Calculated properties

HfMo2O8 (space group P4/nnc), temperature: 300 / self-consistent phonons (a learned potential corrected by r2SCAN, on DFT's structure as the potential relaxed it when warm) / lowest static frequency in the superlattice at 300 K by SCPH in a potential corrected to r2SCAN 40 cm⁻¹ / static frequency of the softest mode that doubles the cell at 300 K by SCPH in a potential corrected to r2SCAN 40 cm⁻¹ / static frequency of the lowest optical mode at Γ at 300 K by SCPH in a potential corrected to r2SCAN 98 cm⁻¹ / anharmonicity σ, with zero-point motion, at 300 K by SCPH in a potential corrected to r2SCAN 0.19 / volume at 300 K by SCPH in a potential corrected to r2SCAN 15.02 Å³ per atom / vibrational free energy at 300 K by SCPH in a potential corrected to r2SCAN 46.4 meV per atom
ZrCl (zirconium monochloride) (space group P-3m1) / vdW-DF3-opt2 / density 4.83 g/cm³ / energy above competing phases 49 meV/atom / states at Fermi level 0.70 per eV per atom
B1 silver chloride / an optimally tuned hybrid with spin-orbit coupling / calculated band gap 3.6 eV; vs experimental value: band gap 3.2 eV (298 K)
CuLiKF5 (space group Amm2) / HSE / volume 13 Å³/atom
Pt4Sr4GeP3 (space group R3) / r2SCAN, harmonic / lowest optical phonon at Γ (negative if imaginary) by r2SCAN 63 cm⁻¹ / highest phonon at Γ without the LO shift by r2SCAN 369 cm⁻¹ / lowest phonon among the waves that double the cell (negative if imaginary) by r2SCAN 46 cm⁻¹ / most imaginary phonon (negative, or 0 if there is none) by r2SCAN 0 cm⁻¹ / top of the phonon spectrum by r2SCAN 378 cm⁻¹ / mean phonon frequency by r2SCAN 157 cm⁻¹
Cd2Mg2Ba (space group P4/nmm) / r²SCAN / formation energy -0.2 eV/atom
H4BIO4 (space group P2_1) / r2SCAN+D4 / density 2.57 g/cm³ / energy above competing phases 51 meV/atom
KPN2 (space group I-42d) / r²SCAN / net magnetic moment 0.0 μB/atom